DFT results

H₂O adsorbate on the Ru(10-15) slab with a pre-existing adlayer of 1.8 Cp rings/nm², slab cell with a surface area of 1.69 nm² by r²SCAN+rVV10//rev-vdW-DF2 (remark: the same calculation in rev-vdW-DF2 missed its lab check on clean surfaces; the clean surface's cell may differ in width) -> shift in adsorption energy vs. the clean surface (positive if weaker) 0.19 eV
single I atom adsorbed on Rh(111) with 1.3 preadsorbed hexafluoroacetylacetonate ligands per nm², 1.57 nm² cell, hfac: hexafluoroacetylacetonate by r²SCAN+rVV10//rev-vdW-DF2 (remark: the same calculation in rev-vdW-DF2 missed its lab check on clean surfaces; the slab's lower magnetic state isn't used; the clean surface's cell may differ in width) -> shift in adsorption energy vs. the clean surface (positive if weaker) -0.07 eV
SiCl4 adsorbed on Ni/Si-terminated NiSi(111) precovered with 1.3 iPr-amd per nm², 1.54 nm² cell, iPr-amd: N,N'-diisopropylacetamidinate by r²SCAN+rVV10//rev-vdW-DF2 (remark: the same calculation in rev-vdW-DF2 missed its lab check on clean surfaces; the clean surface's cell may differ in width) -> shift in adsorption energy vs. the clean surface (positive if weaker) -0.04 eV
NH₃ on acac-precovered Mo(110) (1.7 acac/nm²), 1.75 nm² cell, acac: acetylacetonate by optB88-vdW//rev-vdW-DF2 (remark: the same calculation in rev-vdW-DF2 missed its lab check on clean surfaces; the search may have missed a lower arrangement of the layer; the clean surface's cell may differ in width) -> shift in adsorption energy vs. the clean surface (positive if weaker) 0.19 eV
SiH₃Cl adsorbed on a silicon-terminated NbSi₂(10-12) slab precovered with 6.5 bromine atoms per nm², slab cell with a surface area of 1.53 nm² by optB88-vdW//rev-vdW-DF2 (remark: the same calculation in rev-vdW-DF2 missed its lab check on clean surfaces; the surface itself rearranges; an adsorbed state may be short-lived; it binds differently on the clean surface) -> shift in adsorption energy vs. the clean surface (positive if weaker) 0.46 eV
atomic H adsorbed on Al-terminated RuAl(100) precovered with 13.6 H per nm², slab cell with a surface area of 1.61 nm² by rev-vdW-DF2 (remark: this method missed its lab check on clean surfaces; the clean surface's cell may differ in width) -> shift in adsorption energy vs. the clean surface (positive if weaker) -0.06 eV
Ta(CH₃)₃Cl₂ on the CH₃-modified Al₃Ta(110) slab (aluminum termination, initial CH₃ surface density 7.2 per nm²), slab cell with a surface area of 1.4 nm² by r²SCAN+rVV10//rev-vdW-DF2 (remark: the same calculation in rev-vdW-DF2 missed its lab check on clean surfaces; the layer has a lower arrangement that the search missed; it binds differently on the clean surface) -> shift in adsorption energy vs. the clean surface (positive if weaker) 0.11 eV
Al(CH₃)₂Cl on NiAl(110) (Al/Ni termination) precovered by 1-dimethylamino-2-propoxide at 2.4 per nm², 1.64 nm² cell, dmap: 1-dimethylamino-2-propoxide by RPBE//rev-vdW-DF2 (remark: the same calculation in rev-vdW-DF2 missed its lab check on clean surfaces; the layer has a lower arrangement that the search missed; the clean surface's cell may differ in width) -> shift in adsorption energy vs. the clean surface (positive if weaker) 0.31 eV
Ir(Me-amd)(CO)2 adsorbed on Ir(111) precovered with 11.2 Al per nm², 1.61 nm² cell, Me-amd: N,N'-dimethylacetamidinate by r²SCAN+rVV10//rev-vdW-DF2 (remark: the same calculation in rev-vdW-DF2 missed its lab check on clean surfaces; the surface itself rearranges; an adsorbed state may be short-lived; the search may have missed a lower arrangement of the layer; it binds differently on the clean surface) -> shift in adsorption energy vs. the clean surface (positive if weaker) -0.69 eV